First-principles data

| Compound | Space group | System | Method | Remark | Result |
|---|---|---|---|---|---|
| β-Ga2O3 | C2/m | Fe on Ga's site, charge -1, spin 2, on the Ga site with 6 O at a mean 2.00 Å, about Cs symmetry, nucleus: Ga with 6 O at 1.95 to 2.10 Å, 3.11 Å from the atom with the most spin, mean of 2 alike | hybrid DFT (HSE06) | the isotropic part lacks core polarization | ⁶⁹Ga isotropic hyperfine coupling 2.84 MHz; dipolar hyperfine coupling T(⁶⁹Ga) (A∥ = A_iso + 2T) 0.60 MHz |
| an extra Rh atom in amorphous TeO2 | - | charge +1, mean over cells | PBEsol on r2SCAN geometries | not checked against measurements; a learned potential made the glass; a lower path may be missing | activation barrier for moving 10 Å from the ground-state site 2.41 eV |
| cubic boron monophosphide | - | H-on-P substitution, q = -1, spin 1/2, with off-center relaxation of H, defects at 1×10²⁶ m⁻³, phonon-electron scattering omitted | HSE06 (partly with r2SCAN force constants) + T-matrix and Boltzmann transport | the same calculation in r2SCAN missed its lab check on dopants that give free carriers; leaves out scattering by the defect's spin or reorientation; from a small supercell, whose images affect the defect strongly | relative lowering of the 300 K lattice thermal conductivity 69 %; increase in thermal resistivity at 300 K 4.2 m K/kW |
| zinc blende SiGe | - | Ag-on-Si substitution, an ordered alloy, charge -1, spin 1, about C3v symmetry, nucleus: Si with 4 Ge at 2.39 to 2.41 Å, 3.9 Å from the atom with the most spin, mean of 6 alike | hybrid DFT (HSE06) | the ground state is unsure; the isotropic part lacks core polarization | isotropic ²⁹Si hyperfine parameter A_iso -5.83 MHz; A_dip(²⁹Si) (A∥ = A_iso + 2A_dip) -2.01 MHz |
| wurtzite GaN | P63mc | Cd on Ga's site next to a vacancy of Ga, net spin 0 μB at charge 0 and 1 μB at charge -1, in a metastable form at charge -1 | HSE06 + one-dimensional multiphonon theory | the same atoms are lower as another defect; depends on where the coupling is taken; such values missed their lab check badly, and real capture can be far faster | direct multiphonon electron capture cross-section at 300 K, charge state 0 3.1e-16 cm²; direct multiphonon electron capture cross-section at 150 K, charge state 0 3.4e-16 cm²; direct multiphonon electron capture cross-section at 450 K, charge state 0 3e-16 cm²; nonradiative electron capture coefficient at 300 K, direct multiphonon emission, for a center initially in charge state 0 8.2e-09 cm³/s; apparent activation energy for thermally activated electron capture, from σn(T) near 300 K, capture at charge 0 0.00 eV |
| monoclinic hafnium(IV) oxide | - | H at an interstitial site neighboring a Sc-on-Hf substitution, charge +1, spin 1/2, about C1 symmetry, nucleus: O with 1 H at 1.84 Å, 2 Hf at 2.05 to 2.18 Å and 1 Sc at 2.11 Å, 2.69 Å from the atom with the most spin | hybrid DFT (HSE06) | - | oxygen-17 hyperfine interaction tensor eigenvalue closest to zero -2.05 MHz; principal component of A(¹⁷O) with the second-largest magnitude -2.55 MHz; ¹⁷O HFC principal value Aii (greatest in magnitude) -38.9 MHz; core contribution to the ¹⁷O Fermi contact term 10.3 MHz |
| SiCH₃* on Al/Cu-terminated η2-CuAl(001), Miller indices in the b < c < a setting | - | - | optB88-vdW//rev-vdW-DF2 | the same calculation in rev-vdW-DF2 missed its lab check | formation energy relative to CH₄(g), SiH₄(g) and H₂(g) -0.26 eV |
| the reaction CHC* → C2* + H* on Ru/Si-terminated CsCl-type RuSi(110) precovered with 14.4 Si per nm² | - | 0.97 nm² cell | optB88-vdW//rev-vdW-DF2 | not checked against measurements; an adsorbed state may be short-lived; the surface itself rearranges | reaction energy with each species adsorbed separately 0.60 eV |
| monoclinic ZrO2 | P21/c | Os on Zr's site, charge +3, spin 1/2, about C1 symmetry, nucleus: Zr with 7 O at 2.04 to 2.30 Å, 3.48 Å from the atom with the most spin | hybrid DFT (HSE06) | hardly checked against measurements for such a metal; the isotropic part is numerically unsure by about 3 MHz; the isotropic part lacks core polarization | isotropic component of the ⁹¹Zr hyperfine tensor -12.0 MHz |
| amorphous In-Zn oxide (In:Zn = 1:5) | - | Zn atom (neighbours O at 1.91, 1.94, 1.98 and 2.00 Å; nearest metal Zn at 2.87 Å; 5.08 Å from the defect) at an O vacancy with one H 2.0 Å away (charge 0; as H on metal; the missing O was bonded to 4 Zn; the metals nearest to the vacant site are Zn at 1.9 Å, Zn at 1.9 Å, Zn at 2.3 Å, Zn at 2.4 Å and Zn at 3.4 Å) | HSE06 on r2SCAN geometries | not checked against measurements; a learned potential made the glass; it may ionize in a larger cell; the isotropic part lacks core polarization; this form is never the stable one in HSE06 | isotropic ⁶⁷Zn hyperfine coupling constant 19.0 MHz; zinc-67 principal hyperfine parameter A of smallest magnitude 17.7 MHz; ⁶⁷Zn hyperfine coupling Ayy (intermediate-magnitude principal value) 18.1 MHz; ⁶⁷Zn HFC tensor principal value of greatest magnitude 21.3 MHz |
| bare Ir(111) | - | band of the symmetric Si-C stretch of CH3 bonded to Si (one mode per cell) at the reacting site after the step SiMe3* → SiMe2* + Me* (earlier: SiMe3(NMe2) dissociates at its bond to NMe2), 1.0 nm² cell | DFT-PBEsol | not checked against measurements; the product may have lower forms | infrared intensity per cell for polarization perpendicular to the surface 11 km/mol |
| Ru diffusion along the Σ11 (113)[1-10] symmetric tilt grain boundary in fcc Rh | - | - | RPBE | the same calculation in r2SCAN missed its lab check | relative energy of substitutional Ru, referenced to the most stable Ru state there 0.00 eV |
| Ge(100)-(2×1), with one SH and one H on each dimer, and every SH on the same side of the row | - | Ti atom (in Cl3Ti; bonded to 3 Cl, and to S of the surface) of the adsorbed product of the step S-H* + TiCl4 → S-TiCl3* + HCl, coverage 0.78 per nm² | HSE06 ΔSCF on r2SCAN+rVV10 geometries | its lab check passed, but had no case like this; its calibration, in a metal, may not carry over; the product may have lower forms; less sure, as electrons probably drifted into a level that the hole pulls down; less sure for a transition metal in a compound | BE(Ti 2p3/2) relative to E_vac of the surface prior to adsorption (single-line experimental calibration) 461.84 eV |
| WF₆ on NH₂/H-terminated AlN(101̄0), one NH₂ per top Al and one H per top N | - | intact molecule, surface coverage 1.08 nm^-2 | r2SCAN+rVV10 | at best metastable, as a reacted form is lower in r2SCAN+rVV10; a bond of the surface opens | d_min(W_ads-N_surf) 1.95 Å; shortest N-H···F hydrogen bond length, from surface H to acceptor F 1.79 Å; largest W-F bond length change upon adsorption 0.180 Å |
| 3C-carborundum | F4̄3m | Cr at an interstitial site, +1 charge state with 5 unpaired e⁻, excluding scattering by free carriers | PBEsol (partly with r2SCAN force constants) + T-matrix and Boltzmann transport | the same calculation in r2SCAN missed its lab check on dopants that give free carriers; the defect's scattering is probably a little low; leaves out scattering by the defect's spin or reorientation; may not be converged in the phonon mesh; rough, as it's largely extrapolated to long waves | lattice thermal conductivity at 300 K for a defect concentration of 1 × 10²¹ cm⁻³ 83.5 W m⁻¹ K⁻¹ |
| InP | F-43m | ordered alloy with As on 1 of 8 P sites, neutral In8P7As cell of symmetry F-43m, in tension along [111], other stresses relaxed | DFT (r2SCAN) | - | strain energy at 1% tensile strain 0.9 meV atom⁻¹; strain energy at 2.5% tensile strain 5.5 meV atom⁻¹; strain energy at 5% tensile strain 21.7 meV atom⁻¹; strain energy at 7.5% tensile strain 47.7 meV atom⁻¹; strain energy at 10% tensile strain 82.3 meV atom⁻¹; strain energy at 12.5% tensile strain 123.6 meV atom⁻¹ |
| a-InZnO (In:Zn = 5:1) | - | O atom (bonded to 3 In and 1 Zn; 3.19 Å from the defect) at an O vacancy holding one H (charge +1; as H on metal; the missing O was bonded to 3 In; nearest metals In at 2.1 Å, In at 2.3 Å, In at 2.4 Å, Zn at 3.1 Å and In at 3.8 Å) | DFT (r2SCAN) | such values missed their lab check; a learned potential made the glass; the sign means little, as η is near 1 | ¹⁷O quadrupole coupling constant (C_Q) -1.14 MHz; EFG asymmetry parameter η 0.90 |
| O-vacancy–N complex near the SiO₂/Si₀.₇₅Ge₀.₂₅(001) interface (Si₀.₇₅Ge₀.₂₅ strained to Si) | - | Si₀.₇₅Ge₀.₂₅ side of interface 1, d = 0.3 Å | HISS | one site in one model; the defect moves or rebonds away from this site; not checked against measurements | energy gain upon attaching an isolated nitrogen atom with the electron chemical potential at the VBM of Si₀.₇₅Ge₀.₂₅ 5.90 eV |
| homogeneous gas reaction in which BH₂Br and SiH₄ swap ligands to yield BH₃ and SiH₃Br | - | - | ωB97M-V//ωB97X-D3(BJ) | - | Eckart tunneling coefficient of the highest-lying transition state at 100 °C 1.1; Eckart tunneling coefficient of the highest-lying transition state at 200 °C 1; Eckart tunneling coefficient of the highest-lying transition state at 300 °C 1; Eckart tunneling coefficient of the highest-lying transition state at 400 °C 1 |
| anatase TiO₂(001) hydroxylated to 4.7 terminal OH groups/nm² | - | surface Ti atom (bonded to 6 O; 1.4 Å below the adsorbate-free surface's top heavy atom) beside intact adsorbed HfCl4, areal coverage of 0.78 per square nanometer | r2SCAN ΔSCF on r2SCAN+rVV10 geometries | its lab check passed, but had no case like this; the real surface's full reconstruction is left out; its calibration, in a metal, may not carry over; less sure for a transition metal in a compound | BE(Ti 2p3/2) relative to E_vac of the surface prior to adsorption (single-line experimental calibration) 463.10 eV |
| a-InZnO (In:Zn = 1:3) | - | O atom (bonded to 4 Zn at 2.00 to 2.15 Å), defect-free, melt-quenched sample 7 | HSE06 on r2SCAN geometries | such values missed their lab check; a learned potential made the glass | ¹⁷O quadrupole coupling constant (C_Q) -2.03 MHz |
| Cu(111) (clean surface) | - | C atom (bonded to O and Co, and to Cu of the surface; one of 4 alike) of intact adsorbed dicobalt hexacarbonyl tert-butylacetylene, areal coverage of 0.67 per square nanometer | RPBE ΔSCF on r2SCAN+rVV10 geometries | its lab check passed, but had no case like this; partly dissociated, with a bond stretched by over 18% | C 1s core-level binding energy relative to EF (calibrated against one experimental peak) 285.80 eV |
| palladium | Fm3̄m | F at a vacancy trap site, F adjacent to 12 Pd | r2SCAN+rVV10 on rescaled r2SCAN geometries | not checked against measurements; run without spin, though r2SCAN would give the crystal moments | binding energy of interstitial fluorine to the vacancy excluding ZPE (positive for attraction) 2.48 eV; F–vacancy binding energy (relative to interstitial F, positive for attraction, with r2SCAN ZPE correction) 2.52 eV |
| Ni(CH2CHCH2)Cp adsorbed on Si-terminated NiSi2(111) precovered with 5.2 H per nm² | - | 1.15 nm² surface supercell | rev-vdW-DF2 | - | d_min(Ni–Si), adsorbate Ni to surface Si 2.31 Å; d_min(C–Si), adsorbate C to surface Si 1.91 Å; longest Ni-C bond length in the adsorbate 2.21 Å; largest C-C bond length inside the adsorbate 1.51 Å |
| clean In₀.₅Ga₀.₅As(110) | - | S atom (bonded to H and C, and to Ga of the surface) of intact adsorbed EtSH, areal coverage of 0.69 per square nanometer | PBEsol ΔSCF on r2SCAN+rVV10 geometries | its lab check passed, but had no case like this; the alloy is an ordered stand-in | BE(S 2p3/2) relative to E_vac of the surface prior to adsorption (single-line experimental calibration) 168.41 eV |
| aluminum in place of an titanium atom in amorphous Ti₃₅Al₁₅N₅₀ | - | site-averaged | RPBE on r2SCAN geometries | not checked against measurements; a learned potential made the glass; sites were chosen for an easy hop of the host's atom | dopant–vacancy pair binding energy, adjacent Ti vacancy, positive if attractive -0.05 eV; Ea(vacancy hop) − Ea(Ti self-hop), from barrier difference minus vacancy binding -0.26 eV |
| near-interfacial (V_O + NH) defect in a-SiO₂/a-InGaZnO₄ heterostructure model 2 | - | in the amorphous InGaZnO₄, 2.3 Å away from interface 1 | HISS | one site in one model; the defect moves or rebonds away from this site; an unsure charge correction; a lower structure may be missing; the passivant doesn't stay bonded at the defect; includes a wider rearrangement of the stack; not checked against measurements | defect passivation energy versus isolated N₂ and H₂ molecules, negative if exothermic, EF at mid-gap of amorphous InGaZnO₄ 1.03 eV; E_pass for NH₃ passivation with H₂ evolution, negative if exothermic, EF = midgap of amorphous InGaZnO₄ 2.25 eV |
| Si(100)-(2×1) with one Si–OH and one Si–H on every dimer (same-side OH ordering along the row) | - | reaction O-H* + Si2Cl6 → O-Si(SiCl3)Cl2* + HCl (first ligand exchange; SiCl3 = trichlorosilyl), 1.18 nm² surface cell | HSE06-D3(BJ)//r2SCAN+rVV10 with a ωB97M-V cluster correction | not checked against measurements | initial-state adsorption energy ΔE_ads (negative if energetically favourable) -0.78 eV; energy of reaction ΔEr (reactants and products both separated) -0.85 eV; ΔE (separated reactants → adsorbed products, before desorption) -0.94 eV; E_des of the gas-phase product 0.09 eV |
| Y,V-codoped polar orthorhombic ZrO₂ (Pca2₁) with 6.25% Y and 6.25% V on the cation sites | - | mechanically free, single Zr₂₈Y₂V₂O₆₄ SQS, monodomain, long axis as 1, polarization as 3, sign of P taken from the fluorite reference | DFT (r2SCAN) | not checked against measurements; the polar phase is strongly distorted; uncertain, as one strain is very soft; functionals disagree widely | d33 -1.7 pm/V |
| the aqueous oxidation of the Si-H bond of SiH(NH2)2-H (a cluster model of hydrogen-rich nitride or polysilazane) by H2O2 | - | 3 further explicit waters, etchant at 1 mol/L, multistep oxidation | PBE0-D3(BJ)/SMD//B3LYP-D4 | this method missed its lab check; the change with temperature is unreliable | lg(k/s⁻¹) per bond from Eyring theory at 80 °C and c(etchant) = 1 mol/L 2.6 |
| wurtzite ZnO | P63mc | As on O's site, net spin 1 μB at charge 0 and 0 μB at charge -1 | DFT (r2SCAN) | such energies were too low in their lab check | vertical photoionization energy for electron emission from charge state -1 0.63 eV; vertical PL energy, valence band hole captured by the defect at q = -1 0.63 eV |
| SiH₂Cl₂ on dmap-precovered Ni/Si-terminated NiSi(111) (1.9 dmap/nm²) | - | 1.54 nm² cell, dmap: 1-dimethylamino-2-propoxide | RPBE//rev-vdW-DF2 | the same calculation in rev-vdW-DF2 missed its lab check on clean surfaces; an adsorbed state may be short-lived; only a state on top of the layer, and a chemisorbed one may have been missed; the layer has a lower arrangement that the search missed | adsorption energy E_ads (negative = bound) 0.18 eV |